DFT results

formula, space group, system, functional, surface energy γ [J m⁻²]
(100) orthorhombic CoCuAl2 surface, Pmn2_1, t_film = 6.2 Å, PET-OMat-S (machine-learned potential), 1.40